Formula; Symmetry; System; Theory; Result
In8AuLa2; P4/mmm, #123; platinum at the gold position (Pt_Au), substitution level 1/4; PBEsol; density of states within about 0.4 eV of the Fermi energy 0.442 states/eV per atom
Sb4Te2Se; C2/m, #12; -; r2SCAN+D3(BJ); "lattice parameter along the a axis 7.336 Å; length of lattice vector b 4.237 Å; unit-cell parameter c 27.95 Å"
GaZn2Au; P4/mmm, #123; (110) slab, 12.3 Å slab; r2SCAN; density of states within about 0.2 eV of the Fermi energy 0.247 states/eV per atom
Al3GaInSb5; Cm, #8; -; PBEsol; formation energy -0.10 eV/atom
Be2GeSiAsP3; P1, #1; -; PBEsol; bulk modulus B 90 GPa
Sn8Co4Rh4Sr3Ba; I4mm, #107; -; PET-OMat-S (machine-learned potential); "arithmetic mean of the Voigt and Reuss shear moduli 28.68 GPa; aggregate Young's modulus Y (VRH) 76.66 GPa; highest zone-center phonon frequency of the computed cell 221.7 1/cm; energy of mixing ΔE_mix (reference states: BaRhCoSn2 and SrRhCoSn2, both in space group P4/nmm) 1.761 meV per atom; Hill-averaged Poisson ratio 0.336; vL (polycrystal) 3.924 km s⁻¹"
CrTa3; P4/mmm, #123; (110) slab, 6.7 Å slab; r2SCAN; density of states within about 0.2 eV of the Fermi energy 1.211 states/eV per atom
Ga3Pt4YLa2; C222, #21; neutral platinum vacancy (V_Pt) (site 3 of 3), 30-site supercell; rev-vdW-DF2; density of states within about 0.4 eV of the Fermi energy 0.687 states/eV per atom